DFT results

Q: What does transition-state theory on optB88-vdW//r2SCAN+rVV10 give for the reaction [C4H9S]* + HfCl4 → Cl* + [C4H9S]HfCl3 at a full inhibitor layer of butanethiol (bound by BuSH → C4H9S* + ½ H2; 5.9 per nm²), less one molecule per cell, on clean Cu(100) surface (in-plane cell area 1.01 nm², pressure of the gas 10 Pa) (remark: not checked against measurements; the reference layer relaxed to a lower form; with estimated vibrations)?
A: The activation energy from the local Arrhenius slope for gaseous product desorption at 250 °C is 0.95 eV and the lg(k$_{des}$/s⁻¹) for gaseous product desorption, T = 250 °C is 10.0.

Task: estimate the ωB97M-V//r2SCAN+rVV10 result for the reaction Hf(NEtMe)4 → Hf(NEtMe)3* + NEtMe* (opening one of the surface's Si-O bonds; Hf(NEtMe)4 = tetrakis(ethylmethylamido)hafnium) on F-terminated amorphous SiO$_{2}$ (4.1 F nm⁻²) (lateral cell area: 1.45 nm²) (remark: not checked against measurements; one patch of a glass that a learned potential made; the slab has a lower form).
Answer: reaction energy to the adsorbed products relative to the separated reactants (annealed surface) -1.84 eV

Task: estimate the transition-state theory on rev-vdW-DF2//r2SCAN+rVV10 result for the reaction [C4H9S]* + HfCl4 → Cl* + [C4H9S]HfCl3 at a full inhibitor layer of butanethiol (bound by BuSH → C4H9S* + ½ H2; 6.1 per nm²) on bare W(110) (1.48 nm² cell, gas at 10 Pa) (remark: not checked against measurements; from a constrained structure, not a true saddle; the final products' energy is unknown; the top may be a constrained point on the way into the layer; with estimated vibrations).
Answer: log10 of the net rate per site in s⁻¹ at 150 °C, for this reaction in the absence of competing ones -48.9, log10 of the net rate per site in s⁻¹ at 250 °C, for this reaction in the absence of competing ones -39.8 and log10 of the net rate per site in s⁻¹ at 350 °C, for this reaction in the absence of competing ones -33.5

Q: What does r2SCAN+rVV10 give for the reaction [C4H9S]* + GaCl3 → Cl* + [C4H9S]GaCl2 at a full inhibitor layer of butanethiol (bound by BuSH → C4H9S* + ½ H2; 5.6 per nm²) on bare TiN(100) surface (lateral cell area: 1.78 nm²) (remark: not checked against measurements; in the adsorbed product the ligand only bridges to the surface; other bonds change too; the reference layer relaxed to a lower form)?
A: The E(adsorbed products) − E(separated reactants) is -0.49 eV.